Simulation summary

Ag2LiScCl6 in Fm-3m, cubic, at 3 GPa
functional: AM05
hole mass (harmonic mean over directions): 1.249 m_e

rock-salt NaBr, -2.4% biaxial strain in the (001) plane
functional: DFT-PBEsol
hole mass (harmonic mean over directions): 0.920 m_e
energy relative to the unstrained cell: 5.389 meV/atom
mean in-plane stress, positive in tension: -1.457 GPa

alpha-SeBr, at 4 GPa
functional: rev-vdW-DF2
hole mass (harmonic mean over directions): 0.384 m_e

Tl3AsS3 in R3m, rhombohedral
functional: DFT-PBE
hole mass (harmonic mean over directions): 1.001 m_e

PbTiN2 in P3m1, trigonal
functional: PBE+D3(BJ)
hole mass (harmonic mean over directions): 0.478 m_e

LiHTaNbO6 in R3
functional: DFT-PBEsol
hole mass (harmonic mean over directions): 1.649 m_e

NaLiNb2O6 in R3, rhombohedral, +1% biaxial strain in the (0001) plane
functional: PW91
remark: doubtful
hole mass (harmonic mean over directions): 3.123 m_e

InAl4N5 in R-3m, rhombohedral, -2.25% biaxial strain in the (0001) plane, other dimensions held
functional: mBJ
hole mass (harmonic mean over directions): 0.712 m_e